Computed values

Calculations on a Zn atom (bonded to 4 O; to 5 O without the defect; 2.54 Å from the defect) at interstitial H (charge -1; as a hydroxyl; nearest metals Zn at 2.5 Å, Zn at 2.5 Å, Zn at 2.6 Å, Ga at 2.7 Å and In at 2.8 Å) in amorphous In-Ga-Zn oxide (In:Ga:Zn = 1:1:2) with r2SCAN meta-GGA (remark: not checked against measurements; a learned potential made the glass; metals trap two of the electrons, and in HSE06 such forms are almost never as stable as charge +1; includes a lasting rearrangement of the glass; without the cell's charged background, about 0.2 eV higher per unit of positive charge; with the core hole its sign may differ) yield an initial-state contribution to the Zn 1s binding energy shift from the average over Zn atoms in the defect-free film of -0.37 eV and an initial-state contribution to the Zn 1s binding energy shift, referenced to the same atom with no defect present of -0.09 eV.

With r2SCAN meta-GGA, we obtain for a Zn atom (bonded to 4 O; 3.44 Å from the defect) at an O vacancy holding one H (charge -1; as H on metal; the missing O was bonded to 1 In, 1 Ga and 2 Zn; nearest metals Zn at 2.0 Å, In at 2.1 Å, Zn at 2.3 Å, Ga at 2.4 Å and Zn at 2.9 Å) in amorphous In-Ga-Zn oxide (In:Ga:Zn = 5:1:6) (remark: not checked against measurements; a learned potential made the glass; it may ionize in a larger cell; metals trap two of the electrons, and in HSE06 such forms are almost never as stable as charge +1; without the cell's charged background, about 0.2 eV higher per unit of positive charge; with the core hole its sign may differ) an initial-state contribution to the Zn 1s binding energy shift from the average over Zn atoms in the defect-free film of 0.02 eV and an initial-state contribution to the Zn 1s binding energy shift, referenced to the same atom with no defect present of 0.14 eV.